Q: What does DFT-r2SCAN give for CuPdTi4 (space group P4/mmm, No. 123)?
A: The nearest neighbours (Ti–Cu) is 2.69 Å and the nearest neighbours (Ti–Pd) is 2.78 Å.

Task: estimate the DFT-r2SCAN result for Au5GeSr2 (space group I4mm, No. 107).
Answer: nearest neighbours (Au–Ge) 2.45 Å and nearest neighbours (Sr–Au) 3.30 Å

Q: What does r²SCAN+rVV10 give for Ba2GaTeS5 (space group Cmc21)?
A: The nearest neighbours (Ga–S) is 2.25 Å, the nearest neighbours (Te–S) is 2.43 Å and the nearest neighbours (Ba–S) is 3.10 Å.

Q: What does DFT-r2SCAN give for AgMgPO4 (space group P-1)?
A: The nearest neighbours (P–O) is 1.51 Å, the nearest neighbours (Mg–O) is 1.99 Å and the nearest neighbours (Ag–O) is 2.24 Å.